First-principles data

Formula & Symmetry & System & Theory & Density of states N(E) averaged over approximately EF ± 0.4 eV [states/eV per atom] \\
\hline
Ni₂PtGeSi₂ & Pmm2, orthorhombic & pressure: 8 GPa & r2SCAN & 0.240 \\